Calculations on Ga₇AlP₄Bi₄ (R3m, rhombohedral) with BEEF-vdW (remark: doubtful: it includes the strain energy of another functional's geometry) yield an E_f of -0.1 eV per atom.
Calculations on LaErCu₂Si₂ (P-3m1, trigonal) with r²SCAN yield an E_f of -0.8 eV per atom.
With r²SCAN, we obtain for RuCoPbO6 (P312) an E_f of -1.1 eV per atom.
With GAM, we obtain for Pb₄HgSe₅ (I4/mmm, tetragonal) an E_f of -0.3 eV per atom.
Calculations on InSb3Al4N8 (R3m) with PET-OMat-S (machine-learned potential) yield an E_f of -0.3 eV per atom.
Calculations on NdYIn₂Al₄ (P4/mmm, tetragonal) with r²SCAN yield an E_f of -0.4 eV per atom.
With PBEsol, we obtain for YAgCd (C2/m) an E_f of -0.3 eV per atom.
Calculations on SrTaF₇ (P2₁/m, monoclinic) with r2SCAN+rVV10 (remark: doubtful: it includes the strain energy of another functional's geometry) yield an E_f of -3.9 eV per atom.
With r2SCAN+rVV10, we obtain for Ga2CuGeO5 (P3m1) an E_f of -1.3 eV per atom.
With SOGGA, we obtain for RhNiCu2Al4 (Imm2) (remark: doubtful: it includes the strain energy of another functional's geometry) an E_f of -0.6 eV per atom.
With MACE-MPA-0 (machine-learned potential), we obtain for Ag₂B (P6₃/mmc, hexagonal) an E_f of 0.7 eV per atom.
With AM05, we obtain for FeAlGe (P4₂/mmc, tetragonal) (remark: doubtful: it includes the strain energy of another functional's geometry) an E_f of -0.2 eV per atom.
With PBEsol, we obtain for Ba₂CuF₆ (I4/mmm, tetragonal) (remark: doubtful) an E_f of -3.1 eV per atom.
Calculations on RbK₂Cu₃Sb₂ (R-3m, rhombohedral) with PET-MAD-S 1.6 (machine-learned potential) yield an E_f of -0.3 eV per atom.
Calculations on In5BP5Sb (Pmm2) with r²SCAN yield an E_f of -0.1 eV per atom.
Calculations on SmIrAl₆ (P4/mmm, tetragonal) with SevenNet-0 (machine-learned potential) (remark: not the ground state) yield an E_f of -0.5 eV per atom.
With r2SCAN+SOC, we obtain for TiPo (P6₃/mmc, hexagonal) an E_f of 0.1 eV per atom.
With PBEsol, we obtain for Ni₅SnP (P4/mmm, tetragonal) an E_f of -0.4 eV per atom.
Calculations on LaPtGe₂Si (I4mm, tetragonal) with rev-vdW-DF2 yield an E_f of -0.7 eV per atom.
Calculations on SrMnF6 (P312) with PBEsol yield an E_f of -3.0 eV per atom.
Calculations on CuGeS₃ (P2₁/m, monoclinic) with MS0 (remark: doubtful: it includes the strain energy of another functional's geometry) yield an E_f of -0.2 eV per atom.
Calculations on MgPd₂Ga (Fm-3m, cubic) with PET-OMat-S (machine-learned potential) yield an E_f of -0.7 eV per atom.
With HSE06, we obtain for Cu3Mg (Pm-3m) an E_f of -0.1 eV per atom.
With PBEsol, we obtain for ZnSn2HgSe4 (P2/m) an E_f of -0.3 eV per atom.
With RPA@r2SCAN, we obtain for CsK₅As₂ (P3m1, trigonal) an E_f of -0.4 eV per atom.
With r²SCAN, we obtain for Ni8Al (I4/mmm) (remark: doubtful: it includes the strain energy of another functional's geometry) an E_f of -0.2 eV per atom.
Calculations on Cu₇Al (Fm-3m, cubic) with r2SCAN+SOC yield an E_f of -0.1 eV per atom.
Calculations on Rh3P2 (P-4m2) with MS0 (remark: doubtful: it includes the strain energy of another functional's geometry) yield an E_f of -0.6 eV per atom.
Calculations on Tl2PdF3Br (Amm2) with PBEsol yield an E_f of -1.3 eV per atom.
Calculations on Pt₅Cu (P-62m, hexagonal) with SevenNet-l3i5 (machine-learned potential) yield an E_f of 0.0 eV per atom.
Calculations on FeCo₂Ni₂Pt (Cm, monoclinic) with OFR2 (remark: doubtful: it includes the strain energy of another functional's geometry) yield an E_f of -0.1 eV per atom.
With HSE06, we obtain for W3GaC2 (P63/mmc) an E_f of 0.2 eV per atom.